GaMg3N3 (space group P6_3/mmc)
functional: PET-OMat-S (machine-learned potential)
lowest optical phonon at the zone centre (negative if imaginary): 58.78 cm⁻¹

Mo2Sn2S7Se (space group P3m1), at 1 GPa
functional: rVV10
volume: 20.8 Å³ per atom

SnMoNbC (space group P-3m1)
functional: HSEsol
theoretical band gap: 0.00 eV

AlIn2As2Sb (space group P-3m1), -1.5% biaxial strain in the (0001) plane
functional: r2SCAN
volume: 22.7 Å³ per atom

WPd3 (space group P4/mmm)
functional: MACE-MPA-0 (machine-learned potential)
elastic constant C44: 98.79 GPa
Poisson's ratio (Hill average): 0.319
longitudinal speed of sound in a polycrystal: 4.826 km/s
transverse speed of sound in a polycrystal: 2.489 km/s
elastic Debye temperature: 333.0 K

Pd4YCaSi2P2 (space group P4mm), +3% uniaxial strain along [110]
functional: HSE06
theoretical band gap: 0.00 eV

1T-VS2 (space group P-3m1), -1.5% biaxial strain in the (10-10) plane
functional: rev-vdW-DF2
volume: 16.2 Å³ per atom

Zr2Ta2FeCo (space group P4212)
functional: PBEsol+SOC
density of states within about 0.4 eV of the Fermi level: 1.168 states/eV per atom

TiScNa2O4 (space group P2/m), +1.6% biaxial strain in the (001) plane
functional: HSE06
largest spin moment on one atom: 0.868 μB

PdPt6Fe5 (space group Cmmm), no spin
functional: GAM
theoretical band gap: 0.00 eV

InRuGd2 (space group P6_3cm)
functional: PBE+U
volume: 24.2 Å³ per atom

AuRbCs4O2Se (space group P4/mmm)
functional: TASK
mean electron effective mass: 1.02 electron masses